Simulation summary

With r2SCAN on r2SCAN+rVV10 geometries, we obtain for reacted F2 (split into F (on Si) and CH3F (with CH3 from the slab, with no bond to the surface)) on a-SiO2 with CH3 bonded to surface Si at 4.1 groups/nm² (coverage 0.69 per nm²) (remark: one small patch, and a learned potential made the glass; other products may be lower) a shift of the vacuum level by the adsorbate (relative to the adsorbate-free surface) of 0.33 eV.